Computed values

Calculations on a surface Ru atom (bonded to O and 9 Ru, and to Cl of the adsorbate; 1.1 Å below the adsorbate-free surface's top heavy atom) beside reacted SiMe3Cl (split into C3H9Si (on O) and Cl (on Ru)) on Ru(0001) with a quarter monolayer of atomic oxygen adsorbed at hcp hollows in a (2×2) arrangement (θ = 0.99 nm⁻²) with r²SCAN ΔSCF on r²SCAN+rVV10 geometries (remark: its lab check passed, but had no case like this; other products may be lower) yield a Ru 3d5/2 core-level binding energy (CLBE, Fermi-level reference, aligned to one measured peak) of 280.05 eV, a Ru 3d5/2 binding energy shift relative to the substrate peak of 0.05 eV, an initial-state Ru 3d5/2 chemical shift referenced to the substrate signal of 0.14 eV and a final-state contribution to the Ru 3d5/2 core-level shift relative to the substrate peak of -0.09 eV.